Calculations on Co₂NiAg₂CuAl₆ (Pmm2) with LDA (remark: doubtful: it includes the strain energy of another functional's geometry) yield a formation energy of -0.33 eV/atom.
With r²SCAN, we obtain for Li₂SnO₃ (C2/c) (remark: doubtful: it includes the strain energy of another functional's geometry) a formation energy of -2.05 eV/atom.
With SCAN, we obtain for SiGe (P6₃/mmc) a formation energy of 0.45 eV/atom.
Calculations on In₂Al₃As₅ (R3m) with SevenNet-0 (machine-learned potential) yield a formation energy of -0.37 eV/atom.